Calculated properties

compound; symmetry; system; method; work function Φ [eV]
LaNb2O6; C2/m; (110) surface, 11.0 Å film; r²SCAN; 3.20